DFT results

## monoclinic hafnium dioxide (space group P21/c), complex formed by S on the O site and Nb on the Hf site, charge 0, spin 1/2, on the O site with 3 Hf at a mean 2.08 Å, about C1 symmetry, nucleus: S with 1 Nb at 2.31 Å and 2 Hf at 2.38 to 2.53 Å, part of the defect, 2.31 Å from the atom with the most spin
PBEsol on HSE06 geometries results
Voronoi spin population of the atom: 0.034 electrons